Calculated properties

Crystal, Symmetry, System, Theory, Remark, Result
Al2PAs, Ima2, -, GGA-PBEsol, -, energy relative to the P-4m2 order 0.727 meV/atom; hole mass (harmonic mean over directions) 0.289 m_e
Cd2SeS, Ima2, -, SevenNet-0 (machine-learned potential), -, energy relative to the P-4m2 order 1.314 meV/atom
Zn2SSe, Ima2, -, PBE+D3, doubtful: it includes the strain energy of another functional's geometry, energy relative to the P-4m2 order 1.606 meV/atom
AlGaP2, R3m, -, GFN1-xTB (tight binding), -, energy relative to the P-4m2 order 3.845 meV/atom
AlInSb2, R3m, -, SCAN, doubtful: it includes the strain energy of another functional's geometry, energy relative to the P-4m2 order 6.658 meV/atom
AlGaPAs, Fmm2, -, r²SCAN, doubtful: it includes the strain energy of another functional's geometry, energy relative to the P-4m2 order 0.334 meV/atom
MgZnO2, F-43m, -, GGA-PBE, doubtful: it includes the strain energy of another functional's geometry, energy relative to the P-4m2 order 2.620 meV/atom
InAlP2, F-43m, -, PET-OMat-S (machine-learned potential), -, energy relative to the P-4m2 order 15.60 meV/atom
TiSi3O8, I-42d, I212121 order, r2SCAN+D3(BJ)-ATM, -, energy relative to the P-4m2 order -15.59 meV/atom
AlGaAs2, Ima2, -, LDA, doubtful: it includes the strain energy of another functional's geometry, energy relative to the P-4m2 order -0.619 meV/atom
CuPt-ordered InGaSb2, R3m, -, GGA-PBEsol, doubtful: it includes the strain energy of another functional's geometry, energy relative to the P-4m2 order 5.537 meV/atom